Calculated properties

amorphous HfO₂ film surface with an areal OH density of 6.7/nm², tetrakis(dimethylamido)hafnium adsorbed on a full inhibitor layer of imidazole (bound by imidazole + OH* → C3H3N2* + H2O; 3.3 per nm²), less one molecule per cell,, cell footprint 1.19 nm²
functional: transition-state theory on HSE06-D3(BJ)//r2SCAN+rVV10
remark: not checked against measurements; a better pose may have been missed; one patch of a glass that a learned potential made; with estimated vibrations
Arrhenius activation energy of molecular desorption (250 °C): 1.37 eV
log10 of the rate constant of molecular desorption in s⁻¹ (150 °C): 2.8
log10 of the rate constant of molecular desorption in s⁻¹ (250 °C): 5.9
log10 of the rate constant of molecular desorption in s⁻¹ (350 °C): 8.0

pristine (100) surface of TiN, MoCl5 adsorbed on a full inhibitor layer of phenylphosphonic acid (bound by PhPO3H2 → PC6H6O3* + ½ H2; 4.5 per nm²), cell footprint 1.78 nm²
functional: transition-state theory on r2SCAN+rVV10
remark: not checked against measurements; each molecule is taken to wait as the bound ion; the adsorbed precursor is ionized, so this holds only at about one per cell; with estimated vibrations
Arrhenius activation energy of molecular desorption (400 °C): 1.80 eV
log10 of the prefactor of molecular desorption in s⁻¹ (400 °C): 16.8
log10 of the rate constant of molecular desorption in s⁻¹ (250 °C): -0.5
log10 of the rate constant of molecular desorption in s⁻¹ (400 °C): 3.4
log10 of the rate constant of molecular desorption in s⁻¹ (550 °C): 5.8

methylated amorphous SiO₂ as a model for SiOCH, with 2.8 Si–CH₃ nm⁻² and 1.4 OH nm⁻², (1,3-cyclohexadiene)(methylcyclopentadienyl)iridium adsorbed on a full inhibitor layer of (dimethylamino)trimethylsilane (bound by SiMe3(NMe2) + H* → SiC3H9* + C2H7N; 0.7 per nm²), cell footprint 1.45 nm²
functional: HSE06-D3(BJ)//r2SCAN+rVV10
remark: not checked against measurements; one patch of a glass that a learned potential made; the slab may have a lower form
molecular adsorption energy (negative if bound): -0.79 eV